Simulation summary

[PBEsol on r²SCAN+rVV10 geometries] perovskite-type BaTiO3/BaSnO3 superlattice with (111) interfaces, 3 cation planes alternating with 1, at zero stress, C2 space group, pseudo-cubic axes ordered a ≤ b ≤ c (remark: not checked against measurements): ⟨Z*_aa⟩ of Sn = 5.37 e, avg. Sn Born effective charge (BEC, bb component) = 5.33 e, mean cc component of the Born effective charge tensor of Sn = 5.33 e, ⟨Z*_aa⟩ of O = -3.04 e, avg. O Born effective charge (BEC, bb component) = -2.96 e, mean cc component of the Born effective charge tensor of O = -2.96 e